First-principles data

The (001) surface plane of RhAsTe (P2$_{1}$3) (thickness t = 9.2 Å) was studied in DFT (PBEsol), where its specific surface energy equals 1.04 J/m2.
A (110) film of Cs2TlVF6 (about 13 Å thick) was studied in hybrid DFT (HSE06), where its total magnetic moment per atom equals 0.20 μB/atom.
Within DFT (PBEsol), Ba3Sr3Mg3Zn2HgN3 (Pmmm) is found to have a B$_{0}$ of 43 GPa.
MgAcReO6 (P312) was studied in DFT (r2SCAN), where its volume equals 13.9 Å3/atom.
InAl$_{4}$P$_{3}$Sb$_{2}$ (R3m) was studied in SOGGA (remark: doubtful), where its electron effective mass m* equals 0.36 m₀.
The (100) surface plane of Cd$_{2}$HgSe$_{2}$Te (Imm2) (thickness t = 11.0 Å) was studied in hybrid DFT (HSE06), where its theoretical E$_{gap}$ equals 1.47 eV.
Within MACE-MPA-0 (machine-learned potential), O$_{i}^{0}$ in In$_{5}$Ga$_{3}$P$_{8}$ (Cm) (32-atom simulation cell, with respect to the elemental phases) is found to have a formation energy of -1.78 eV.
As$_{Pt}$ in CaF2-type PtAl$_{2}$ (1-in-16 replacement) was studied in hybrid DFT (HSE06) (remark: doubtful), where its substitution energy equals 1.44 eV.
SrNiRuGe$_{2}$ (F222) was studied in MACE-MPA-0 (machine-learned potential), where its volume equals 19.0 Å3/atom.
The (001) surface plane of TiGaAl (I4$_{1}$/amd) (thickness t = 6.0 Å) was studied in hybrid DFT (HSE06), where its theoretical E$_{gap}$ equals 0.00 eV.
Vac$_{Sr}^{0}$ in SrVP$_{2}$O$_{8}$ (C2/m) (periodic cell with 48 atoms) was studied in PBEsol+DMFT, where its largest paramagnetic-state d-shell local moment at long times equals 1.001 μ_B and its max. instantaneous d moment equals 1.608 μ_B.
Y$_{2}$CrPt$_{3}$Si$_{4}$ (P$\bar{4}$m2) was studied in PBEsol+DMFT, where its largest paramagnetic-state d-shell local moment at long times equals 2.818 μ_B and its max. instantaneous d moment equals 3.234 μ_B.